| Formula | Symmetry | Case | Theory | Result |
|---|---|---|---|---|
| ordered CuGa0.5Al0.5O2 | No. 164 | - | B3LYP | calculated lowest direct bandgap 4.398 eV |
| MoAl | No. 65 | +4.5% axial strain in the [100] direction | DFT (r2SCAN) | atomic volume 15 A^3/atom |
| Zn2SeTe | R-3m | - | MACE-MPA-0 (machine-learned potential) | elastic stiffness coefficient c44 29.09 GPa; polycrystalline Poisson's ratio ν (Hill average) 0.294; polycrystalline longitudinal sound velocity 3.833 km s⁻¹; polycrystalline transverse sound velocity 2.069 km s⁻¹; Debye temperature (elastic) 247.3 K |
| CuGa2SnN4 | No. 187 | - | DFT-PBEsol | density 6.502 g cm⁻³; average nearest-neighbor distance 1.981 angstrom; unit-cell parameter a 3.373 angstrom; unit-cell parameter c 9.791 angstrom; Sn-site bond length averaged over the 5 nearest neighbours 2.098 angstrom |